Simulation summary

Task: estimate the r²SCAN result for Sc2MnIr3 (space group P-3m1).
Answer: E_f -0.89 eV atom⁻¹

Q: What does rVV10 give for C21H12OTe2 (space group P2/c)?
A: The E_f is 0.00 eV atom⁻¹.

Q: What does MACE-MPA-0 (machine-learned potential) give for Rh5Pt3 (space group I-4m2)?
A: The E_f is -0.02 eV atom⁻¹.

Q: What does GGA-PBEsol give for CsTaCl6 (space group C2/m)?
A: The E_f is -1.61 eV atom⁻¹.
When CsTaCl6 (phase not stated) is measured, the formation enthalpy is -1410 kJ/mol (single crystal, 298 K).